## amorphous InGaZnO4 (cooled at 270 K/ps), Ga atom (bonded to 4 O at 1.83 to 1.96 Å), defect-free, quenched sample 3
HSE06 on r2SCAN geometries results
remark: such values missed their lab check; a learned potential made the glass
NQCC C_Q for Ga-71: 21.0 MHz